Computed values

[PET-MAD-S 1.6 (machine-learned potential)] Y6ZnSe5 (C2/m), (010) surface, 18.2 Å film: surface energy = 0.92 J/m²
[HSE06] triclinic V3GaO8 (P1, #1), Se_O (site 6 of 8), on 1 of 24 sublattice sites (remark: doubtful: the cells may differ in a second way, such as a distortion that only some of them made, so their differences needn't come from the stated change): theoretical largest eigenvalue gap in the neighborhood of the Fermi level = 1.435 eV, theoretical energy of the lowest unoccupied state relative to the highest occupied state = 1.435 eV, maximum site-projected spin moment = 0.998 μB
[SCAN] rhombohedral Na3InCl6 (R3, #146), Hg_Na (site 3 of 3), on 1 of 9 sublattice sites (remark: doubtful: it includes the strain energy of another functional's geometry): substitution energy E_sub = 4.05 eV
[r2SCAN+SOC] tetragonal SrCoGa5 (P4/mmm, #123), Ba_Sr, on 1 of 4 sublattice sites: D(E) averaged from about 0.4 eV below to about 0.4 eV above E_F = 0.422 states/eV per atom